First-principles data

Sr2PdGa3 (space group P-6m2) / vdW-DF2 / formation energy: -0.63 eV atom⁻¹
SnGe2Si6C (space group Cm) / DFT-r2SCAN / formation energy: 0.19 eV atom⁻¹
CsK2Co3Se6 (space group C2/m) / DFT-r2SCAN / formation energy: -0.66 eV atom⁻¹
Nb4TaC2N3 (space group P-6m2) / r2SCAN+SOC / formation energy: -0.93 eV atom⁻¹